DFT results

Q: What does r²SCAN+rVV10 with HSE06 band edges give for a vacancy on the Sb sublattice in CaZn2Sb2 (P-3m1, #164) (defect formation energy minimized over growth conditions) (remark: further charges may be stable)?
A: The formation energy (charge +1, Fermi level at VBM) is 2.12 eV, the formation energy (charge -1, Fermi level at VBM) is 2.22 eV, the formation energy (charge -2, Fermi level at VBM) is 2.53 eV and the formation energy (charge -3, Fermi level at VBM) is 2.99 eV.

Q: What does r²SCAN with HSE06 band edges give for a vacancy on the Ti sublattice in tetragonal barium metatitanate (P4mm, #99) (defect formation energy minimized over growth conditions) (remark: By its imaginary polar vibration the perfect crystal would distort at 0 K, and these numbers are for the undistorted form)?
A: The formation energy (charge +4, Fermi level at VBM) is 1.53 eV, the formation energy (charge +3, Fermi level at VBM) is 2.35 eV, the formation energy (charge +1, Fermi level at VBM) is 3.65 eV, the formation energy (charge 0, Fermi level at VBM) is 4.67 eV, the formation energy (charge -1, Fermi level at VBM) is 5.78 eV and the formation energy (charge -4, Fermi level at VBM) is 8.33 eV.